HSE06 predicts that a Pb-on-Pd substitution (Pb_Pd) in MoSi2-type PdTi2 (1 in every 9 substituted) has a density of states within about 0.4 eV of the Fermi energy of 0.515 states/eV per atom.
HSE06 gives the neutral As self-interstitial (As_i) in As2FeZr (space group P4/nmm) (32 atoms per supercell) a density of states within about 0.4 eV of the Fermi energy of 0.294 states/eV per atom.
vdW-DF3-opt1 predicts that Cu9NiPt2 (space group P-3m1) has a density of states within about 0.4 eV of the Fermi energy of 0.576 states/eV per atom.
r2SCAN+rVV10 gives Ru substituting for Ta in TaS2 (space group R-3m) (12.5% Ru) a density of states within about 0.4 eV of the Fermi energy of 0.348 states/eV per atom.
TM predicts that neutral N at an interstitial site (N_i) in Cu7Rh (space group Fm-3m) (32 atoms per supercell) has a density of states within about 0.4 eV of the Fermi energy of 0.395 states/eV per atom.
r²SCAN predicts that Ag2BiF8Sr (space group P-1) (remark: doubtful: the average over energy may be far from the value at the Fermi level itself, and can even change the other way) has a density of states within about 0.4 eV of the Fermi energy of 0.487 states/eV per atom.
LDA (VWN) predicts that ordered Hf0.5Ti0.5N (space group P-3m1) has a density of states within about 0.4 eV of the Fermi energy of 0.364 states/eV per atom.
HSE06 predicts that a Bi-on-Ta substitution (Bi_Ta) in C5Si4Ta (space group P3m1) (1 in every 4 substituted) has a density of states within about 0.4 eV of the Fermi energy of 0.121 states/eV per atom.
PBEsol gives a Br-on-Te substitution (Br_Te) (7-fold site) in Au2CuTe4 (space group C2/m) (1 in every 16 substituted) a density of states within about 0.4 eV of the Fermi energy of 0.482 states/eV per atom.
HSE06 gives Ca substituting for Mg (4-fold site) in Mg6YAg4 (space group P-6m2) (1 in 18) a density of states within about 0.4 eV of the Fermi energy of 0.388 states/eV per atom.
TM gives Pb substituting for Bi in Pt5GaBi (space group P4/mmm) (1 in 4) a density of states within about 0.4 eV of the Fermi energy of 0.409 states/eV per atom.
rVV10 predicts that Sb substituting for Se (site 3 of 7) in TiSn3SSe7 (space group Pm) (1 in 14) has a density of states within about 0.4 eV of the Fermi energy of 0.280 states/eV per atom.
r²SCAN gives a neutral H interstitial in Ti2WGe2 (space group P4/mbm) (30-atom cell) a density of states within about 0.4 eV of the Fermi energy of 0.417 states/eV per atom.
r2SCAN+SOC predicts that Mo substituting for Sn in A15 Nb3Sn (space group Pm-3n) (1 in 8) has a density of states within about 0.4 eV of the Fermi energy of 0.968 states/eV per atom.
r²SCAN gives a Pd-on-Ag substitution (Pd_Ag) (site 4 of 9) in Ag9Au3Sn4 (space group P3m1) (11.1% Pd substitution) a density of states within about 0.4 eV of the Fermi energy of 0.334 states/eV per atom.
rev-vdW-DF2 predicts that a neutral Mg-on-Cu antisite defect (Mg_Cu) (site 1 of 2) in AlCu6Mg (space group P-6m2) (24 atoms per supercell) has a density of states within about 0.4 eV of the Fermi energy of 0.300 states/eV per atom.
MS-PBEl predicts that Pb substituting for Al (site 3 of 3) in NbRu6Al5 (space group C2/m) (1 in 10) has a density of states within about 0.4 eV of the Fermi energy of 0.590 states/eV per atom.
r2SCAN+SOC predicts that a neutral Ge vacancy (V_Ge) (4-fold site) in AlGe3La2Rh4 (space group P-4m2) (30 atoms per supercell) has a density of states within about 0.4 eV of the Fermi energy of 0.487 states/eV per atom.
HSE06 gives neutral N at an interstitial site (N_i) in Au3In (space group Pm-3m) (32 atoms per supercell) a density of states within about 0.4 eV of the Fermi energy of 0.284 states/eV per atom.
SOGGA gives CoNi5Zn6 (space group Cmmm) a density of states within about 0.4 eV of the Fermi energy of 0.480 states/eV per atom.
r2SCAN+rVV10 gives Co7InMn4Si4 (space group Fd-3m) (pair in the far arrangement) a density of states within about 0.4 eV of the Fermi energy of 0.287 states/eV per atom, a degree of spin polarisation around EF of 38.43 %, a total spin magnetic moment of the cell of 42.86 μB and a maximum local spin moment of 3.403 μB.
optPBE-vdW predicts that AsP3 (space group R3m) has a density of states within about 0.4 eV of the Fermi energy of 0.178 states/eV per atom.
r²SCAN gives CoMgZn11 (space group P-1) a density of states within about 0.4 eV of the Fermi energy of 0.327 states/eV per atom.
r²SCAN gives a C-on-B substitution (C_B) in BCaNi4 (space group P6/mmm) (1 in every 6 substituted) a density of states within about 0.4 eV of the Fermi energy of 0.850 states/eV per atom.
PBEsol predicts that neutral C at an interstitial site (C_i) in Ba3BiO9Sc2 (space group P-3m1) (30 atoms per supercell) has a density of states within about 0.4 eV of the Fermi energy of 0.000 states/eV per atom.
vdW-DF2 predicts that a neutral Rh vacancy in Rh6SnSb (space group Fm-3m) (32-atom cell) has a density of states within about 0.4 eV of the Fermi energy of 1.035 states/eV per atom.
HSE06 gives an Ir-on-Pt substitution (Ir_Pt) (site 2 of 2) in D024 Pt3Ti (space group P63/mmc) (1 in every 24 substituted) a density of states within about 0.4 eV of the Fermi energy of 0.287 states/eV per atom.
r2SCAN+rVV10 gives a neutral Mn-on-As antisite defect (Mn_As) (next to 3 Mn and 6 Nb) in AsMnNb (space group P-62m) (27 atoms per supercell) (remark: not the ground state; doubtful: the cells may be in different spin or electronic states, so their differences needn't come from the stated change) a density of states within about 0.4 eV of the Fermi energy of 0.663 states/eV per atom, a degree of spin polarisation around EF of 3.96 % and a total spin magnetic moment of the cell of 27.3 μB.
r2SCAN+D3(BJ) predicts that C14 V2Zr has a density of states within about 0.4 eV of the Fermi energy of 1.554 states/eV per atom.
mBEEF gives an Y-on-La substitution (Y_La) in LaRuSi2 (space group P21/m) (1 in every 8 substituted) a density of states within about 0.4 eV of the Fermi energy of 0.388 states/eV per atom.
HSE06 gives Ba5In2Zn (space group Pbam) a density of states within about 0.4 eV of the Fermi energy of 0.725 states/eV per atom.
PBEsol predicts that a neutral Sc-on-Y antisite in YScAgIn (space group F-43m) (32-atom cell) has a density of states within about 0.4 eV of the Fermi energy of 0.869 states/eV per atom.